Computed values

1. yttrium bismuth selenide (Y6BiSe5) (C2/m), (010) slab, thickness t = 6.1 Å: BEEF-vdW (remark: doubtful: it includes the strain energy of another functional's geometry) surface energy 0.89 J/m2
2. sodium vanadium fluoride (NaVF4) (P21/c), (001) slab, thickness t = 3.7 Å: r2SCAN meta-GGA largest spin moment on one atom 1.578 μB